r²SCAN+rVV10 predicts that tetragonal SrSnP in P4/nmm has a 4d-projected local density of states at the Fermi level per eV per strontium atom of 0.10, a 5s-projected local density of states at the Fermi level per eV per tin atom of 0.044, a 5p-projected local density of states at the Fermi level per eV per tin atom of 0.35 and a 3p-projected local density of states at the Fermi level per eV per phosphorus atom of 0.30.
r²SCAN gives cubic CuSnBi in F-43m a formation energy of 0.2 eV atom⁻¹.
r²SCAN predicts that RbNa2NbO4 in I-42m has a ΔE(VB1–VB2) of 0.00 eV.
r²SCAN+rVV10 gives C12H13NO4 in P-1 a ΔE(VB1–VB2) of 0.00 eV.
r²SCAN predicts that BaMg9Au3 in C2/m has a 5d-projected local density of states at the Fermi level per eV per barium atom of 1.50 and a 5d-projected local density of states at the Fermi level per eV per gold atom of 0.076.
r²SCAN+rVV10 predicts that monoclinic C4H4BrCsN2O3 in P2_1/c has a V_zz(Cs) of 5.74 ×10²¹ V/m², an electric field gradient asymmetry η at the cesium nucleus of 0.44, a Cs NQCC (absolute value) of 0.476 MHz, a highest NQR transition frequency for Cs of 0.100 MHz, a V_zz(Br) of 4.69 ×10²¹ V/m² and an electric field gradient asymmetry η at the bromine nucleus of 0.83.
r²SCAN+rVV10 predicts that Rb2BeGeCl6 in R3m has a V_zz(Be) of 0.98 ×10²¹ V/m², an electric field gradient asymmetry η at the beryllium nucleus of 0.00, a Be NQCC (absolute value) of 1.25 MHz, a highest NQR transition frequency for Be of 0.625 MHz, a V_zz(Ge) of -7.87 ×10²¹ V/m² and an electric field gradient asymmetry η at the germanium nucleus of 0.00.
r²SCAN predicts that monoclinic Pd8GeAs2 in C2/m has an imaginary part of the interband dielectric function at 3 eV of 11 and an imaginary part of the interband dielectric function at 5 eV of 7.0.
r²SCAN gives tetragonal BaMg6Si2 in P4/mmm an unscreened Drude plasma energy of 4.53 eV, a smallest eigenvalue of the unscreened plasma frequency tensor of 4.20 eV, a ħω of the lowest plasmon of 11.60 eV, a localised surface plasmon Q factor (−ε_1/ε_2) for 633 nm light of 0.30, a solar absorptance at zero transmittance of 36 % and a luminous transmittance T_lum for a 10 nm thin film of 17 %.
r²SCAN gives Al4CO4 in Cmc21 an electron density-of-states effective mass of 0.40 m₀, an effective density of states for electrons at T = 300 K of 6.3e+18 per cm³, a CB1–CB2 separation of 1.64 eV, a valence-band hole effective mass of 9.0 m₀, a hole DOS effective mass of 19 m₀ and a valence-band effective DOS at 300 K of 2.1e+21 per cm³.
r²SCAN+rVV10 gives BaAu2SnSb in I-4m2 a R(450 nm) of 41 %, a R(550 nm) of 49 %, a R(633 nm) of 65 % and a R(650 nm) of 66 %.
r²SCAN predicts that Ti6InSb2 in P-62m has an occupation n_3d per Ti atom of 3.0, an occupied Ti 3d band center relative to the Fermi level of -1.32 eV, an occupation n_5s per In atom of 1.2, an occupied In 5s band center relative to the Fermi level of -6.35 eV, an occupation n_5p per In atom of 2.8 and an occupied In 5p band center relative to the Fermi level of -2.25 eV.